Calculated properties

- La3IrPt (110) [No. 12], film thickness 8.2 Å: r²SCAN+SOC vacuum work function 2.78 eV
- Fischer's salt (K3CoN6O12), neutral Vac_K defect (site 2 of 2), 44-site supercell: r²SCAN average outward breathing displacement of the defect's nearest neighbours 0.134 Å, largest displacement of a host atom 0.207 Å